Within DFT-LDA, the (100) surface of TiNi2Al5 in I4/mmm (7.8 Å film) is found to have a density of states within about 0.2 eV of the Fermi energy of 0.548 states/eV per atom.
Within DFT (PBEsol), the (100) surface of Ta2NiGe in P21/m (9.6 Å film) is found to have a density of states within about 0.2 eV of the Fermi energy of 0.812 states/eV per atom.
the orthorhombic Pt5Pd4 (0 1 0) surface in Immm (thickness t = 16.5 Å) was studied in DFT (PBEsol), where its density of states within about 0.2 eV of the Fermi energy equals 2.026 states/eV per atom.
Within HSE06 hybrid DFT, the (110) surface of Nb4WMo5 in P4/mmm (4.5 Å film) (remark: doubtful) is found to have a density of states within about 0.2 eV of the Fermi energy of 1.007 states/eV per atom.